First-principles data

Within vdW-DF3-opt1, the (100) surface of Sc3Pt2Al (Immm) (5.3 Å film) is found to have a D(E) averaged from about 0.2 eV below to about 0.2 eV above E_F of 0.855 states/eV per atom.

the ZrPd2In (110) surface (P4/mmm, tetragonal) (7.2 Å slab) was studied in LDA (VWN), where its D(E) averaged from about 0.2 eV below to about 0.2 eV above E_F equals 0.758 states/eV per atom.

Within r²SCAN+rVV10, the ScNiC2 (100) surface (P4/nmm, tetragonal) (6.7 Å slab) is found to have a D(E) averaged from about 0.2 eV below to about 0.2 eV above E_F of 0.474 states/eV per atom.

Within HISS, the La5NS4 (11-20) surface (R-3m, rhombohedral) (7.9 Å slab) is found to have a D(E) averaged from about 0.2 eV below to about 0.2 eV above E_F of 0.487 states/eV per atom.

Within r2SCAN meta-GGA, the (100) surface of MgPt5Al2 (I4/mmm) (10.0 Å film) is found to have a D(E) averaged from about 0.2 eV below to about 0.2 eV above E_F of 0.428 states/eV per atom.

Within r2SCAN meta-GGA, the Fe3Al2B2 (100) surface (Cmmm, orthorhombic) (5.8 Å slab) is found to have a D(E) averaged from about 0.2 eV below to about 0.2 eV above E_F of 0.439 states/eV per atom, a spin polarization around the Fermi energy of -29.86 % and a max. atomic spin moment m_s of 2.915 μ_B.

Within optPBE-vdW, the (001) surface of Hf2CoNi6 (C2/m) (5.9 Å film) is found to have a D(E) averaged from about 0.2 eV below to about 0.2 eV above E_F of 1.137 states/eV per atom, a spin polarization around the Fermi energy of -35.56 % and a max. atomic spin moment m_s of 0.907 μ_B.

Within vdW-DF3-opt2, the Hf3NiGe2 (100) surface (Pnma, orthorhombic) (5.3 Å slab) is found to have a D(E) averaged from about 0.2 eV below to about 0.2 eV above E_F of 0.965 states/eV per atom.

VSn2S6 (R-3) was studied in r2SCAN meta-GGA, where its D(E) averaged from about 0.2 eV below to about 0.2 eV above E_F equals 0.361 states/eV per atom.

the BaMg2Ag4Zn (11-20) surface (R-3m, rhombohedral) (9.2 Å slab) was studied in HSE06 hybrid DFT (remark: doubtful), where its D(E) averaged from about 0.2 eV below to about 0.2 eV above E_F equals 0.382 states/eV per atom.

The (010) surface of CaMg2Cu2 (C2/m) (8.1 Å film) was studied in r²SCAN+D3(BJ), where its D(E) averaged from about 0.2 eV below to about 0.2 eV above E_F equals 0.500 states/eV per atom.

the NaCl-type plutonium monobismuthide (110) surface (11.1 Å slab) was studied in DFT-LDA (remark: not the ground state), where its D(E) averaged from about 0.2 eV below to about 0.2 eV above E_F equals 5.726 states/eV per atom, its spin polarization around the Fermi energy equals 94.28 % and its max. atomic spin moment m_s equals 5.299 μ_B.

FePt3 (I4/mmm, tetragonal) was studied in PBEsol+SOC, where its D(E) averaged from about 0.2 eV below to about 0.2 eV above E_F equals 1.036 states/eV per atom, its max. atomic spin moment m_s equals 3.104 μ_B and its magnitude of the largest atomic orbital magnetic moment equals 0.097 μ_B. As measured, FePt3 (phase not stated) has an ordered moment of 3.3 μB (for Fe).

the Ta4Pd (010) surface (Fmmm, orthorhombic) (9.0 Å slab) was studied in rev-vdW-DF2, where its D(E) averaged from about 0.2 eV below to about 0.2 eV above E_F equals 0.996 states/eV per atom.

Sc2HfRu3 (P4/mmm, tetragonal) was studied in HSE12, where its D(E) averaged from about 0.2 eV below to about 0.2 eV above E_F equals 0.385 states/eV per atom.

the Y2IrNiAl (100) surface (Imm2, orthorhombic) (8.3 Å slab) was studied in vdW-DF2, where its D(E) averaged from about 0.2 eV below to about 0.2 eV above E_F equals 0.874 states/eV per atom.

The (110) surface of ScAgZn2 (Fm-3m) (13.5 Å film) was studied in DFT (PBEsol), where its D(E) averaged from about 0.2 eV below to about 0.2 eV above E_F equals 0.413 states/eV per atom.

the PdCo3SiGe3 (010) surface (Cm, monoclinic) (8.9 Å slab) was studied in r2SCAN meta-GGA, where its D(E) averaged from about 0.2 eV below to about 0.2 eV above E_F equals 0.577 states/eV per atom.

the HfTiSi4 (110) surface (Pmma, orthorhombic) (7.6 Å slab) was studied in DFT-LDA, where its D(E) averaged from about 0.2 eV below to about 0.2 eV above E_F equals 0.421 states/eV per atom.

The (100) surface of Co3Si (I4/mmm) (5.3 Å film) was studied in r2SCAN meta-GGA, where its D(E) averaged from about 0.2 eV below to about 0.2 eV above E_F equals 0.701 states/eV per atom, its spin polarization around the Fermi energy equals -41.72 % and its max. atomic spin moment m_s equals 1.869 μ_B.

Within DFT (PBEsol), the TaV5W6 (001) surface (Immm, orthorhombic) (19.6 Å slab) is found to have a D(E) averaged from about 0.2 eV below to about 0.2 eV above E_F of 0.843 states/eV per atom.

Within DFT-LDA, the (100) surface of VGeSb (P4/nmm) (9.0 Å film) is found to have a D(E) averaged from about 0.2 eV below to about 0.2 eV above E_F of 0.714 states/eV per atom, a spin polarization around the Fermi energy of -0.53 % and a max. atomic spin moment m_s of 1.026 μ_B.

the WPt3Cu2 (110) surface (P4/mmm, tetragonal) (5.9 Å slab) was studied in DFT (PBEsol), where its D(E) averaged from about 0.2 eV below to about 0.2 eV above E_F equals 0.754 states/eV per atom.

The (100) surface of Ni2CuAl (I4/mmm) (5.6 Å film) was studied in DFT-LDA, where its D(E) averaged from about 0.2 eV below to about 0.2 eV above E_F equals 0.444 states/eV per atom.

the LaScRhSi2 (100) surface (I-4m2, tetragonal) (8.3 Å slab) was studied in DFT (PBEsol), where its D(E) averaged from about 0.2 eV below to about 0.2 eV above E_F equals 0.734 states/eV per atom.

Within r²SCAN+rVV10, the Pt4Ag (001) surface (C2/m, monoclinic) (17.9 Å slab) is found to have a D(E) averaged from about 0.2 eV below to about 0.2 eV above E_F of 1.373 states/eV per atom.

Within N12, copper germanium sulfide (Imm2, orthorhombic) is found to have a D(E) averaged from about 0.2 eV below to about 0.2 eV above E_F of 0.067 states/eV per atom.

Within HSE06 hybrid DFT, the (100) surface of Ti3AuAl2 (Cmmm) (7.8 Å film) is found to have a D(E) averaged from about 0.2 eV below to about 0.2 eV above E_F of 0.633 states/eV per atom.

A (110) thin film of Au8Ag (t_film ≈ 12 Å, surface ∥ parent {100}_cubic, outermost Au → Cu) was studied in HSE06 hybrid DFT, where its D(E) averaged from about 0.2 eV below to about 0.2 eV above E_F equals 0.254 states/eV per atom.

the MoAl4 (110) surface (I4/m, tetragonal) (9.3 Å slab) was studied in DFT (PBEsol), where its D(E) averaged from about 0.2 eV below to about 0.2 eV above E_F equals 0.591 states/eV per atom.

the Ta5Pt (010) surface (Cmmm, orthorhombic) (20.2 Å slab) was studied in BEEF-vdW, where its D(E) averaged from about 0.2 eV below to about 0.2 eV above E_F equals 0.964 states/eV per atom.

Within r2SCAN meta-GGA, the Hf3VAl2C2 (11-20) surface (P3m1, trigonal) (7.9 Å slab) (remark: doubtful) is found to have a D(E) averaged from about 0.2 eV below to about 0.2 eV above E_F of 0.463 states/eV per atom, a spin polarization around the Fermi energy of 2.43 % and a max. atomic spin moment m_s of 1.329 μ_B.